Simulation summary

crystal; symmetry; case; method; remark; result; measured
CuAg7O4; R-3m; neutral Ag vacancy (site 3 of 3), 24-atom cell; PBEsol; -; "mean outward shift of the defect site's first shell of neighbours -0.225 Å; largest shift of a host atom 0.225 Å"; -
Bi2SnPb(11-20) surface; P3m1; 7.6 Å film; PBE; -; surface energy 0.28 J/m2; -
cubic VO; -; Mo-for-vanadium substitution, 1 in 16; PBEsol; -; "lattice constant a 4.147 Å; mean distance from the doped site to its 6 nearest neighbours 2.143 Å; change in volume per atom 1.208 %"; -
wurtzite GaP(11-20) surface; P63mc; 7.8 Å film; SevenNet-l3i5 (machine-learned potential); -; surface energy 0.63 J/m2; GaP (zinc-blende, F-43m): surface energy 1.9 J/m² ((110) face)
half-Heusler MnNiSb; F-43m; -; PBEsol; doubtful: the average over energy may be far from the value at the Fermi level itself, and can even change the other way; spin polarisation near the Fermi level 94.96 %; -
L12 PtAu3; Pm-3m; -; PBEsol; -; bulk modulus 202 GPa; -
WMo3S4Se4; P3m1; neutral Mo vacancy (next to 3 S and 3 Se), 36-atom cell, from the pure elements; optB88-vdW; doubtful: it includes the strain energy of another functional's geometry; formation energy 5.30 eV; -
WSTe; P-3m1; As-for-Te substitution, under -2.25% of biaxial strain in the (0001) plane (on the ordered crystal's own axes), 1 in 8; LDA; doubtful: it includes the strain energy of another functional's geometry; substitution energy 0.10 eV; -